First-principles data

Crystal; System; Functional; H–N bond length at the defect [Å]
GaN; hydrogen–iron complex (H_{i}–Fe_{Ga}), defect charge 0, Cs point symmetry; PBEsol at r2SCAN's lattice; 1.047